Within PBE0-D3(BJ), the gas-phase reaction Zn(allyl)Cl → ZnCl + allyl is found to have a shortest Zn-C distance to the leaving ligand in the reactant of 1.932 Å, a longest Zn-C contact to the leaving ligand before dissociation, in the reactant of 3.745 Å, a sum of Wiberg-Mayer bond orders to the leaving ligand of 0.66, a relaxed force constant of the dissociating bond of 218 N/m, a q_Bader(leaving ligand) in the reactant of -0.33 e and an electronic bond dissociation energy without fragment relaxation of 299 kJ mol⁻¹.